First-principles data

At the TASK level, InGaSe2 (space group R3m) shows an electron band mass of 0.18 m_0.
According to PBEsol, Zr3SiSe (space group Cmcm) has a cell volume per atom of 20.1 A^3/atom.
According to r2SCAN, the Au-Pt compound Au2Pt (space group Immm) (using the Rh2Pt cell parameters) (remark: without LO-TO splitting) has an ω_max(Γ) of 200 cm^-1.
According to PET-MAD-S 1.6 (machine-learned potential), RuPtCuAl3 (space group Amm2) has a cell volume per atom of 13.9 A^3/atom.